Computed values

| crystal | symmetry | method | shear modulus [GPa] | E [GPa] |
|---|---|---|---|---|
| ordered In0.75Ga0.25P | P-43m | r²SCAN+rVV10 | 38 | 98 |
| Cu2InBS4 | I-42m | r2SCAN | 40 | 106 |
| Fe5(PO4)4 | P-1 | r2SCAN | 42 | 106 |
| Zn8Ga15WO32 | R-3m | PBEsol | 76 | 199 |
| Sr3As4 | Fdd2 | r²SCAN+rVV10 | 26 | 65 |
| LaRu3B2 | P6/mmm | r2SCAN | 103 | 267 |
| cubic LaAlO3 | Pm-3m | r2SCAN | 144 | 352 |
| BaAl4 | I4/mmm | r2SCAN | 37 | 91 |
| Sr4AlTi2NbO12 | I4/mmm | r²SCAN+rVV10 | 121 | 298 |
| MgZn2-type YTc2 | - | r²SCAN+rVV10 | 8 | 24 |
| Ta3S4 | P63/m | r2SCAN | 57 | 145 |
| ScRhO3 | P21/c | r2SCAN | 79 | 211 |